DFT results

1. ordered W0.5Mo0.5 (#65), neutral H_i center, Mo-rich environment, 32 atoms per supercell: SevenNet-0 (machine-learned potential) ΔEf 0.13 eV
2. SnGe2Si2 (Cm): DFT (r2SCAN) calculated energy gap 0.00 eV
3. SrGe2, (11-20) film, about 8 Å thick, with La for the outermost Sr: rSCAN vacuum work function 4.04 eV
4. (110) BPC2 surface (#17), 8.6-Å-thick slab: DFT-PBEsol average nearest-neighbor distance 1.628 angstrom, separation of the film's two opposite outermost atomic planes 7.751 angstrom, minimum nearest-neighbour distance 1.482 angstrom
5. CoPt2Ni3, (100) surface slab, thickness ≈ 13 Å, indices referred to the ordered cell, Al substituted for the outermost Pt: DFT-PBE average nearest-neighbor distance 2.500 angstrom, thickness between the outermost atoms 10.57 angstrom, nearest-neighbor distance between a substituted site and the rest of the film 2.503 angstrom
6. IrPt (R-3m), neutral Pt vacancy, 32-atom cell, Pt-rich: DFT (LDA) ΔEf 1.15 eV
7. (0001) alpha-quartz-type CO2 surface, 6.1-Å-thick slab: DFT-PBE electron affinity 4.12 eV
8. Zn8S4Se3Te (Pm): DFT-PBEsol calculated energy gap 0.76 eV